Computed values

Compound  Space group  System  Functional  Electronic DOS in a window of about ±0.2 eV centered on the Fermi energy [states/eV per atom]
PbSi5Sn2  #6  (001) in-plane biaxial strain of +3.6%, no out-of-plane cell relaxation  LAK  0.012